Crystal	Case	Theory	Remark	Activation barrier from reactants adsorbed at infinite separation [eV]
reaction Ru(Me-amd)2(CO)2* + H* → Ru(Me-amd)(CO)2* + HMe-amd* on Ru(0001)	HMe-amd: N,N'-dimethylacetamidine, Me-amd: N,N'-dimethylacetamidinate	RPBE//rev-vdW-DF2	the saddle is only one stage's, and another may be higher; DFT didn't follow the whole path	0.63
CHCHCHCHCHO + O → CHCCHCHCHO + OH reaction with all species adsorbed on Mo(110)	-	r2SCAN+rVV10//rev-vdW-DF2	the same calculation in rev-vdW-DF2 missed its lab check	1.65
Rh(111) surface reaction step Al(CH3)3Cl(s) + RhCl2(s) → Al(CH3)2Cl(s) + Rh(CH3)Cl2(s), with (s) denoting an adsorbed surface species	-	optB88-vdW//rev-vdW-DF2	the same calculation in rev-vdW-DF2 missed its lab check; a pose with a barely broken bond is lower; only an estimate, as no saddle converged; further bonds break past the saddle	0.12